ωB97M-V//r2SCAN+rVV10 gives the reaction O-H* + Ru(EtCp)2 → O-Ru(EtCp)* + EtCpH (Ru(EtCp)2 = bis(ethylcyclopentadienyl)ruthenium) at a full inhibitor layer of bis(dimethylamino)dimethylsilane (bound by SiMe2(NMe2)2 + H* → SiC4H12N* + C2H7N; 1.8 per nm²), less one molecule per cell, on amorphous Al2O3 with 7.2×10¹⁴ OH/cm² (1.11 nm² cell) (remark: not checked against measurements; one patch of a glass that a learned potential made; the slab has a lower form) a reaction energy (from the separated reactants to the adsorbed products) of 0.53 eV and a reaction energy (from the separated reactants to the separated products) of 1.37 eV.

RPBE//rev-vdW-DF2 predicts that the reaction cyclo[CCCHCHCH]* → CCHCHCHC* on Mo/Si-terminated tetragonal MoSi2(110) (remark: not checked against measurements) has a reaction energy (each species adsorbed separately) of 0.42 eV.

r2SCAN+rVV10//rev-vdW-DF2 predicts that the reaction Al(iPr-amd)(CH3)* → Al(iPr-amd)* + CH3* on Cu(111) (iPr-amd: N,N'-diisopropylacetamidinate) (remark: this method puts whole depositions too far uphill) has a reaction energy (each species adsorbed separately) of 0.26 eV.

r2SCAN+rVV10//rev-vdW-DF2 predicts that conversion of the ring species cyclo[CH(CH2CH3)CH2CH2CH2CH2CH2]* to cyclo[C(CH2CH3)CH2CH2CH2CH2CH2]* with release of H* onto Ru(10-11) (remark: not checked against measurements) has a reaction energy (each species adsorbed separately) of -0.12 eV.

rev-vdW-DF2//r2SCAN+rVV10 gives the reaction OctSH → C8H17S* + H* (by C-H scission; OctSH = 1-octanethiol) on bare molybdenum(110) (1.54 nm² cell) (remark: not checked against measurements) a reaction energy (from the separated reactants to the adsorbed products) of -2.43 eV.

RPBE//rev-vdW-DF2 gives the reaction Rh(CH2CHCH2)(CO)2* + O* → Rh(CH2CHCH2)(CO)* + CO2* on Rh(111) (remark: this method puts whole depositions too far uphill) a reaction energy (each species adsorbed separately) of 0.24 eV.

RPBE//r2SCAN+rVV10 gives the reaction H* + H* → H2(g) (recombinative desorption) at two neighbouring top atoms (Ga-H and Ga-H) on H-covered GaN(0001), with one Si atom in the nearest like top site that isn't bonded to the site (H on three top atoms in four, 1.05 nm² cell) (remark: not checked against measurements; its electronic state is in doubt) a reaction energy (to the separated products) of 1.81 eV and a desorption energy of the gaseous product of 0.07 eV.

r2SCAN+rVV10 gives the reaction Ge2H6 → GeH2(GeH3)* + H* (opening one of the surface's Si-Ge bonds) on H/Si0.5Ge0.5(100)-(2×1) (two H per dimer, one on each atom) (1.22 nm² cell) (remark: not checked against measurements; one random arrangement of the alloy) a reaction energy (from the separated reactants to the adsorbed products) of -0.52 eV.